Computed values

- ErCu3Se3 [P-31m]: an optimally tuned hybrid (PBE-based) (remark: 4f levels left out) computed excess of the least direct gap over the band gap, by the optimally tuned hybrid 0.00 eV, tuned share of exact exchange at short range 26.1 %, spread of the Wannier function that it's tuned on 2.40 Å²
- In<sub>2</sub>SeS<sub>2</sub> [I4<sub>1</sub>md, #109]: an optimally tuned hybrid (PBE-based, with a spin-orbit correction) computed excess of the least direct gap over the band gap, by the optimally tuned hybrid 0.00 eV
- wurtzite-stannite Cu<sub>2</sub>CdSiS<sub>4</sub>: an optimally tuned hybrid (PBE-based, with a spin-orbit correction) computed excess of the least direct gap over the band gap, by the optimally tuned hybrid 0.00 eV
- thoreaulite (SnTa<sub>2</sub>O<sub>6</sub>): an optimally tuned hybrid (PBE-based, with a spin-orbit correction) computed excess of the least direct gap over the band gap, by the optimally tuned hybrid 0.03 eV
- CuAlSnS<sub>4</sub> [Imma, #74]: an optimally tuned hybrid (PBE-based, with a spin-orbit correction) computed excess of the least direct gap over the band gap, by the optimally tuned hybrid 0.06 eV
- ZnO [F-43m]: an optimally tuned hybrid (PBE-based, with a spin-orbit correction) computed excess of the least direct gap over the band gap, by the optimally tuned hybrid 0.00 eV
- thorium oxysulfide (ThOS) [P4/nmm, #129]: an optimally tuned hybrid (PBE-based, with a spin-orbit correction) computed excess of the least direct gap over the band gap, by the optimally tuned hybrid 0.00 eV
- Rb3AuSn4 [Pmmn]: an optimally tuned hybrid (PBE-based, with a spin-orbit correction) computed excess of the least direct gap over the band gap, by the optimally tuned hybrid 0.13 eV
- Tl<sub>2</sub>CdTe<sub>2</sub> [Ibam, #72]: an optimally tuned hybrid (PBE-based, with a spin-orbit correction) computed excess of the least direct gap over the band gap, by the optimally tuned hybrid 0.05 eV
- Li2MgZnN2 [R3m]: an optimally tuned hybrid (PBE-based, with a spin-orbit correction) computed excess of the least direct gap over the band gap, by the optimally tuned hybrid 0.00 eV
- ordered Mg<sub>0.25</sub>Zn<sub>0.75</sub>O [Pmn2<sub>1</sub>, #31]: an optimally tuned hybrid (PBE-based, with a spin-orbit correction) computed excess of the least direct gap over the band gap, by the optimally tuned hybrid 0.00 eV
- YSbSe<sub>3</sub> [P2<sub>1</sub>/m, #11]: an optimally tuned hybrid (PBE-based, with a spin-orbit correction) computed excess of the least direct gap over the band gap, by the optimally tuned hybrid 0.45 eV
- Ba<sub>3</sub>Sc<sub>2</sub>O<sub>6</sub> [I4/mmm, #139]: an optimally tuned hybrid (PBE-based, with a spin-orbit correction) computed excess of the least direct gap over the band gap, by the optimally tuned hybrid 0.00 eV
- AgTaP2O6(P2O7) [P212121]: an optimally tuned hybrid (PBE-based, with a spin-orbit correction) computed excess of the least direct gap over the band gap, by the optimally tuned hybrid 0.00 eV
- LiScSiO4 [Pnma]: an optimally tuned hybrid (PBE-based) computed excess of the least direct gap over the band gap, by the optimally tuned hybrid 0.00 eV, tuned share of exact exchange at short range 34.8 %, spread of the Wannier function that it's tuned on 0.92 Å²
- α-bismuth niobate: an optimally tuned hybrid (PBE-based, with a spin-orbit correction) computed excess of the least direct gap over the band gap, by the optimally tuned hybrid 0.11 eV
- kesterite Cu<sub>2</sub>ZnSiTe<sub>4</sub>: an optimally tuned hybrid (PBE-based, with a spin-orbit correction) computed excess of the least direct gap over the band gap, by the optimally tuned hybrid 0.20 eV
- CsNa<sub>2</sub>AuS<sub>2</sub> [Pnnm, #58]: an optimally tuned hybrid (PBE-based, with a spin-orbit correction) computed excess of the least direct gap over the band gap, by the optimally tuned hybrid 0.04 eV
- Ag<sub>2</sub>InBSe<sub>4</sub> [I-4, #82]: an optimally tuned hybrid (PBE-based, with a spin-orbit correction) computed excess of the least direct gap over the band gap, by the optimally tuned hybrid 0.04 eV
- wurtz-stannite Cu<sub>2</sub>MgSiS<sub>4</sub>: an optimally tuned hybrid (PBE-based, with a spin-orbit correction) computed excess of the least direct gap over the band gap, by the optimally tuned hybrid 0.00 eV
- K2NiF4-type dicalcium silicate: an optimally tuned hybrid (PBE-based) computed excess of the least direct gap over the band gap, by the optimally tuned hybrid 0.83 eV, tuned share of exact exchange at short range 30.7 %, spread of the Wannier function that it's tuned on 1.03 Å²
- Na<sub>3</sub>ScBr<sub>6</sub> [P-31c, #163]: an optimally tuned hybrid (PBE-based, with a spin-orbit correction) computed excess of the least direct gap over the band gap, by the optimally tuned hybrid 0.02 eV
- Na4WO5 [P-1]: an optimally tuned hybrid (PBE-based, with a spin-orbit correction) computed excess of the least direct gap over the band gap, by the optimally tuned hybrid 0.05 eV
- CuBC4N4 [P-43m]: an optimally tuned hybrid (PBE-based, with a spin-orbit correction) computed excess of the least direct gap over the band gap, by the optimally tuned hybrid 0.13 eV
- DyBiSe<sub>3</sub> [R3m, #160]: an optimally tuned hybrid (PBE-based) (remark: 4f levels left out) computed excess of the least direct gap over the band gap, by the optimally tuned hybrid 0.00 eV, tuned share of exact exchange at short range 32.6 %, spread of the Wannier function that it's tuned on 3.03 Å²
- wurtzite ZnTe [P63mc]: an optimally tuned hybrid (PBE-based, with a spin-orbit correction) computed excess of the least direct gap over the band gap, by the optimally tuned hybrid 0.00 eV
- InAl2N3 [Cmc21]: an optimally tuned hybrid (PBE-based, with a spin-orbit correction) computed excess of the least direct gap over the band gap, by the optimally tuned hybrid 0.00 eV
- CuMgInTe<sub>3</sub> [C222<sub>1</sub>, #20]: an optimally tuned hybrid (PBE-based, with a spin-orbit correction) computed excess of the least direct gap over the band gap, by the optimally tuned hybrid 0.00 eV
- Cd<sub>3</sub>Se<sub>2</sub>S [Cc, #9]: an optimally tuned hybrid (PBE-based, with a spin-orbit correction) computed excess of the least direct gap over the band gap, by the optimally tuned hybrid 0.00 eV
- defect chalcopyrite cadmium gallium telluride: an optimally tuned hybrid (PBE-based, with a spin-orbit correction) computed excess of the least direct gap over the band gap, by the optimally tuned hybrid 0.00 eV
- chalcopyrite silver aluminum selenide [I-42d, #122]: an optimally tuned hybrid (PBE-based, with a spin-orbit correction) computed excess of the least direct gap over the band gap, by the optimally tuned hybrid 0.00 eV
- mercury(II) molybdate (HgMoO<sub>4</sub>) [C2/c, #15]: an optimally tuned hybrid (PBE-based, with a spin-orbit correction) computed excess of the least direct gap over the band gap, by the optimally tuned hybrid 0.27 eV